Calculated properties

formula, space group, system, method, remark, result
RhRu5Ta6, -, "slab cut parallel to the (100) plane, t_film ≈ 12 Å, surface ∥ parent {110}_tet, Fe replacing the outermost Ru", HSE03, -, magnetic moment per atom 0.3 Bohr magnetons per atom
SrPdSb, P63/mmc, "neutral Sr-on-Sb antisite, 24-atom cell", DFT-HSE06, doubtful, "near-Fermi-level density of states (DOS, window half-width ≈ 0.4 eV) 0.304 states/eV per atom"
rhombohedral calcium zirconate, R-3, -, DFT (LDA), -, calculated widest gap in the density of states around EF 4.716 eV; calculated highest occupied to lowest unoccupied eigenvalue gap 4.716 eV
hexagonal CaLaPt4Sn2, P-6m2, "neutral V_La, 32-atom supercell, referenced to the pure elements", r2SCAN+SOC, doubtful: it includes the strain energy of another functional's geometry, E_f 4.5 eV
tetragonal Al2AsInP2, I-4m2, -, SevenNet-l3i5 (machine-learned potential), -, bulk modulus B 69 GPa
rhombohedral CrF6Tl, R-3, "neutral V_F, supercell size: 32 atoms", DFT-r2SCAN, -, total magnetization of the cell 11 μB; largest on-site spin moment 2.832 μB
(110)-oriented orthorhombic ordered AgTe0.5S0.5 surface, Cmc2_1, 4.1 Å thin film, DFT-r2SCAN, -, calculated bandgap 1.8 eV
tetragonal lanthanum vanadate, I4_1/amd, "Se_V, 1/8 substitution", DFT-PBEsol, -, energy of substitution 7.9 eV